Calculated properties

| formula | system | theory | remark | Bader charge on the adsorbate (net) [e] | work function shift upon adsorption [eV] | ω_max of the adsorbate (harmonic) [cm^-1] |
|---|---|---|---|---|---|---|
| AlI3 adsorbed on Al-terminated Al3Ta(110) precovered with 17.9 Ta per nm² | 1.4 nm² cell | rev-vdW-DF2 | an adsorbed state may be short-lived; it may split as it lands | -0.86 | -0.12 | 283 |